Calculated properties

| Compound | Symmetry | Case | Method | Remark | Result |
|---|---|---|---|---|---|
| amorphous Ru₅₀Ti₅₀ with one added Ru atom | - | starting positions at the largest voids, after relaxation, mean over sites | RPBE on r2SCAN geometries | not checked against measurements; a learned potential made the glass; the glass settled further at some sites; some hops end in hardly any well | E_sol at the saddle point of the easiest hop, referenced to bulk Ru 0.84 eV |
| amorphous SiO2 of ordinary density, built by bond switching | - | one HCl molecule | rev-vdW-DF2 on r2SCAN+rVV10 geometries | not checked against measurements; the glass is a bond-switching model | solution energy E_sol at the lowest-energy site (gas-phase reference, negative = bound, median over 5 simulation cells) -0.39 eV |
| m-hafnia | - | S–Sn complex (SO–SnHf), charge +1, spin 1/2, on the O site with 3 Hf at a mean 2.08 Å, about C1 symmetry, nucleus: Sn with 5 O at 2.01 to 2.22 Å and 1 S at 2.33 Å, part of the defect, 2.33 Å from the atom with the most spin | HSE06 | this charge is never the stable one; the isotropic part lacks core polarization | isotropic component of the tin-119 hyperfine tensor 21.0 MHz; ¹¹⁹Sn dipolar hyperfine coupling T (A∥ = a_iso + 2T) -11.2 MHz |
| SiH3Cl adsorbed on Si-terminated C54-TiSi2(111) precovered with 3.9 (Cp) per nm² | - | 1.82 nm² surface supercell | rev-vdW-DF2 | the layer has a lower arrangement that the search missed | maximum Si–H bond distance in the adsorbate 1.49 Å; silicon–chlorine bond length in the adsorbate 2.09 Å |
| β-Si3N4(10-10) with 4.5 NH2 and 4.5 NH per nm² | - | etch step (*N)SiF3 + HF(g) → *NH + SiF4(g) (HF breaking the last Si-N back bond, with a neighbouring group of the surface as the proton's relay; once the site has reacted with 2 HF; the site also has a dative bond to *NH2), 1.32 nm² cell | transition-state theory on rev-vdW-DF2//r2SCAN+rVV10 | r2SCAN+rVV10 missed its lab check on barriers | log10 of the rate of passage through the TS in s⁻¹ per free site from the gas-phase reactant at 1 Torr and 250 °C -0.6; log10 of the rate of passage through the TS in s⁻¹ per free site from the gas-phase reactant at 1 Torr and 600 °C 1.9; log₁₀[k(25 °C)/s⁻¹] for reaction from the adsorbed complex -8.2; log₁₀[k(250 °C)/s⁻¹] for reaction from the adsorbed complex 2.1; log₁₀[k(600 °C)/s⁻¹] for reaction from the adsorbed complex 7.6 |
| gallium arsenide | - | Ga–N complex (GaAs–NAs), ground-state configuration in each charge state | DD-r2SCAN | - | min eig(Pij), elastic dipole tensor, q = -1, EF − E_VBM = 0 (positive for expansion) -14.2 eV; second-largest principal value of the elastic dipole tensor Pij at q = -1 with the Fermi level at the valence band edge (positive sign for expansion) -11.1 eV; largest elastic dipole eigenvalue at charge -1, Fermi energy at the valence-band maximum (positive if the lattice expands) -10.1 eV |
| cubic cerium dioxide | - | Rh substituting for Ce (RhCe) | r²SCAN | the spin is unsure | Rh local moment for q = +5 (PAW sphere) 1.06 Bohr magnetons; Rh local moment for q = +4 (PAW sphere) 0.62 Bohr magnetons; Rh local moment for q = 0 (PAW sphere) 0.82 Bohr magnetons |
| pristine (111) facet of Au | - | ordered monolayer of the phosphonic acid C11H25O3P (R-PO(OH)2 → RPO3H* + ½ H2, R = undecyl), 3.43 × 10¹⁴ molecules/cm², 1 per cell | rev-vdW-DF2 | this kind of calculation missed its lab check; such tilts were far too large; without the herringbone reconstruction | tilt angle of the tails relative to the surface normal 53 ° |
| Ta(110) with a terrace Cl coverage of 4.9 nm⁻² | - | etch step *TaO + *Cl → TaOCl(g) (the Ta is an adatom, and takes Cl from the terrace), surface unit cell of 1.23 nm² | r2SCAN+rVV10 | not checked against measurements; a higher saddle may lie on the way; other bonds change too; the open-shell product is less sure | overall barrier including desorption (largest rise from any state to a later one) 5.75 eV |
| a bilayer of ZrSSe (S-Zr-Se from the bottom) on SnS2 in AbC BaC stacking | - | sites lettered from the bottom, anions in capitals, strained to a common lattice | LDA | not checked against measurements | VBM relative to the vacuum level above -5.908 eV; conduction-band minimum (CBM) measured from the upper-surface vacuum level -5.518 eV |
| molybdenum phosphide | No. 187 | Cd substituting for P (CdP) | RPBE on r2SCAN geometries | not checked against measurements | solution energy of Cd relative to bulk Cd and bulk P 3.87 eV |
| gaseous Mo(OSi(NH2)3)(N(CH3)2)3 | - | - | PBE0-D3(BJ)//ωB97X-D3(BJ) | - | E(singlet) − E(triplet) 14.2 kJ mol⁻¹ |
| thermal ALD of Ru on Ru(10-11) from Ru(dmpd)2, then O2 | - | doses: 10 Pa for 2 s then 100 Pa for 10 s, with 5 s purges, dmpd: 2,4-dimethylpentadienyl | a mean-field microkinetic model on r2SCAN+rVV10//rev-vdW-DF2 (worse than guessing on published processes) | this model missed its lab check; the model has no sink for the precursor's carbon, so any that stays limits growth; saturation is unsure, as dense layers rebuild the surface; self-limited growth, with solid RuO2 favoured | net growth per cycle (GPC) of Ru at 200 °C 1.2 atoms/nm² |
| fluorinated Ia-3 Y₂O₃(111) carrying 9.3 F per square nanometre | - | etch step *YF3 + *O + HF(g) + HF(g) → *YF3-F + *O-H + HF(g) (HF splitting its H-F bond over YF3 and O, with a second HF as the proton's relay), 1.94 nm² supercell | transition-state theory on rev-vdW-DF2//r2SCAN+rVV10 | not checked against measurements; the products lie above the transition state; the surface has many forms, and lower ones may exist | log₁₀[k(25 °C)/s⁻¹] for reaction from the adsorbed complex -3.6; log₁₀[k(250 °C)/s⁻¹] for reaction from the adsorbed complex 3.6; log₁₀[k(600 °C)/s⁻¹] for reaction from the adsorbed complex 7.5 |
| vanadium trialuminide | No. 139 | C–vacancy complex (Cᵢ–v_{V}), Strukturbericht D0_22 | PBEsol + defect scattering theory | not checked against measurements; only the initial slope, as a whole at.% may add far less; may not be converged with the cell's size; probably only metastable against splitting into two defects | orientationally averaged specific residual resistivity (dilute limit) 415 μΩ cm per at.% |
| a-InZnO (In:Zn = 1:2) | - | O atom (bonded to 2 In and 2 Zn; 2.88 Å from the defect) at an O vacancy with one H 4.2 Å away (charge -1; as H on metal; the missing O was bonded to 2 In and 2 Zn; the metals nearest to the vacant site are In at 1.6 Å, Zn at 2.0 Å, Zn at 2.5 Å, In at 3.1 Å and Zn at 3.3 Å) | HSE06 on r2SCAN geometries | such values missed their lab check; a learned potential made the glass; it may ionize in a larger cell; metals trap two of the electrons, and in HSE06 such forms are almost never as stable as charge +1 | ¹⁷O NMR quadrupolar coupling parameter C_Q 2.99 MHz |